Simulation summary

Calculations on InSc2Te (R-3m) with DFT-PBEsol yield a N(E) within ~0.2 eV of EF of 0.500 states/eV per atom, a mean Fermi velocity ⟨vF⟩ of 4.191 10⁵ m/s, a G_Hill of 29.54 GPa, a Young's modulus (Voigt–Reuss–Hill average) of 77.14 GPa, a C11 of 101.2 GPa and a C12 of 33.49 GPa. With DFT-PBEsol, we obtain for RuFeP2 (P21/m) (+0.5% biaxial strain in the (001) plane) a N(E) within ~0.2 eV of EF of 0.466 states/eV per atom, a spin polarization P close to the Fermi level of -31.60 %, a largest local spin magnetic moment μ_spin of 0.307 μB, a ΔE vs. the undeformed cell of 0.717 meV atom⁻¹ and a mean in-plane stress σ∥ (positive = tensile) of 1.931 GPa. Calculations on NbMoS4 (R3m) (+4.5% shear strain between [11-20] and [1-100]) with EV93 yield a N(E) within ~0.2 eV of EF of 0.443 states/eV per atom. Calculations on Co4NiPt4Cu (Cm) (at 4.5 GPa) with DFT-r2SCAN yield a N(E) within ~0.2 eV of EF of 0.807 states/eV per atom, a spin polarization P close to the Fermi level of -60.33 % and a largest local spin magnetic moment μ_spin of 2.132 μB. With DFT-HSE06, we obtain for Al4Pt3 (R-3m) (at the lattice parameters of Rh3Al4) a N(E) within ~0.2 eV of EF of 0.234 states/eV per atom. Calculations on NiSr3 (P6_322) with DFT-HSE06 (remark: doubtful: the average over energy may be far from the value at the Fermi level itself, and can even change the other way) yield a N(E) within ~0.2 eV of EF of 0.478 states/eV per atom. With DFT-PBEsol, we obtain for Nb4W2Mo3 (P-3m1) (+1% biaxial strain in the (0001) plane) a N(E) within ~0.2 eV of EF of 0.566 states/eV per atom, a ΔE vs. the undeformed cell of 2.911 meV atom⁻¹ and a mean in-plane stress σ∥ (positive = tensile) of 3.181 GPa. Calculations on Bi2CaSn2 (R-3m) ((10-10)-plane biaxial strain: -3%, cell clamped out of plane) with DFT-r2SCAN yield a N(E) within ~0.2 eV of EF of 0.072 states/eV per atom, a ΔE vs. the undeformed cell of 17.30 meV atom⁻¹ and a mean in-plane stress σ∥ (positive = tensile) of -3.081 GPa. With WC, we obtain for CoIrNi4Zn2C2 (I4/mmm) a N(E) within ~0.2 eV of EF of 0.630 states/eV per atom. Calculations on Au6PdV (C2/m) with optB88-vdW yield a N(E) within ~0.2 eV of EF of 0.705 states/eV per atom, a spin polarization P close to the Fermi level of 42.41 % and a largest local spin magnetic moment μ_spin of 2.410 μB. Calculations on CoSc2Ta (Imm2) (+2% biaxial strain parallel to (010)) with r²SCAN-L yield a N(E) within ~0.2 eV of EF of 0.836 states/eV per atom and a mean Fermi velocity ⟨vF⟩ of 2.718 10⁵ m/s. Calculations on SnTi3 (Pm-3m) (sheared by +2.25% between the [110] and [001] axes) with DFT-PBEsol yield a N(E) within ~0.2 eV of EF of 1.463 states/eV per atom, a ΔE vs. the undeformed cell of 2.565 meV atom⁻¹ and a tangential stress of 2.082 GPa. Calculations on AlMn4Ru3 (Immm) with MVS yield a N(E) within ~0.2 eV of EF of 1.148 states/eV per atom, a spin polarization P close to the Fermi level of 37.95 % and a largest local spin magnetic moment μ_spin of 3.387 μB. Calculations on Ni6IrCo (P4/mmm) with DFT-r2SCAN yield a N(E) within ~0.2 eV of EF of 1.137 states/eV per atom, a spin polarization P close to the Fermi level of -70.66 % and a largest local spin magnetic moment μ_spin of 2.021 μB. Calculations on InAs (P63/mmc) with HSE12s yield a N(E) within ~0.2 eV of EF of 0.298 states/eV per atom and a mean Fermi velocity ⟨vF⟩ of 8.382 10⁵ m/s. Calculations on MoN2V (Pmm2) with DFT-r2SCAN yield a N(E) within ~0.2 eV of EF of 0.478 states/eV per atom and a mean Fermi velocity ⟨vF⟩ of 3.912 10⁵ m/s.